First-principles data

Ti5Si3 in P63/mcm, interstitial Br, most stable site, Br next to 6 Ti, Br taken from Br2 gas / RPBE on rescaled r²SCAN geometries (remark: not checked against measurements) / E_sol (no ZPE): 0.32 eV / solution energy with zero-point vibrational energy (ZPVE) evaluated at the r2SCAN level: 0.35 eV
Mo3Si in Pm-3n, cubic, Ru incorporated on the Mo sublattice / RPBE on r²SCAN geometries (remark: not checked against measurements) / dissolution energy of Ru with elemental bulk Ru and Mo as reference states: 0.50 eV
Ni2Si in Pnma, orthorhombic, B interstitial, most stable site, B next to 5 Ni and 3 Si, B taken from α-rhombohedral B / r2SCAN (remark: not checked against measurements) / E_sol (no ZPE): 2.15 eV
Al2Pt in Fm-3m, cubic, Pd incorporated on the Al sublattice / PBEsol on r²SCAN geometries (remark: not checked against measurements) / dissolution energy of Pd with elemental bulk Pd and Al as reference states: 1.00 eV
TaSi2 in P6222, hexagonal, bound S–vacancy pair, with the vacancy on the Si site,, S next to 5 Ta and 7 Si, including the vacancy's formation, S taken from H2S with release of H2, removed Si referred to the pure element / r²SCAN+rVV10 on rescaled r²SCAN geometries (remark: not checked against measurements) / E_sol (no ZPE): 1.03 eV / solution energy with zero-point vibrational energy (ZPVE) evaluated at the r2SCAN level: 0.94 eV
a-SiO2 (1 OH : 6 Si) with a single Y interstitial, charge +3, Fermi level at mid-gap, mean over cells' lowest sites / DD-PBE0 on r²SCAN geometries (remark: not checked against measurements; the glass is a bond-switching model) / solution energy relative to a free yttrium atom: -6.45 eV
VSi2 in P6222, hexagonal, N interstitial, most stable site, N next to 2 Si and 3 V, N taken from N2 gas / PBEsol on rescaled r²SCAN geometries (remark: not checked against measurements) / E_sol (no ZPE): 1.60 eV / solution energy with zero-point vibrational energy (ZPVE) evaluated at the r2SCAN level: 1.64 eV
vanadium interstitial in amorphous Si3N4, charge 0, mean over cells' lowest sites / r²SCAN+rVV10 on r²SCAN geometries (remark: not checked against measurements; a learned potential made the glass; the guest binds to a flaw of the glass in some cells) / dissolution energy relative to bulk V: 0.31 eV / solution energy relative to a free vanadium atom: -4.60 eV
MoP in P-6m2, hexagonal, Pd incorporated on the P sublattice / optB86b-vdW on r²SCAN geometries (remark: not checked against measurements) / dissolution energy of Pd with elemental bulk Pd and P as reference states: 3.09 eV
borosilicate glass (4 B : 15 Si) with a single Ca interstitial, charge +1, Fermi level at mid-gap, mean over cells' lowest sites / PBEsol on r²SCAN geometries (remark: not checked against measurements; the glass is a bond-switching model; charge or spin leaves the guest in some cells) / dissolution energy relative to bulk Ca: -0.51 eV / solution energy relative to a free calcium atom: -2.61 eV
Ru_i in amorphous La2Hf2O7, charge +1, Fermi level at mid-gap, mean over cells' lowest sites / DD-PBE0 on r²SCAN geometries (remark: not checked against measurements; a learned potential made the glass; the glass settled further in some cells) / solution energy relative to a free ruthenium atom: -3.18 eV
NbSi2 in P6222, hexagonal, Cu incorporated on the Nb sublattice / RPBE on r²SCAN geometries (remark: not checked against measurements) / dissolution energy of Cu with elemental bulk Cu and Nb as reference states: 3.19 eV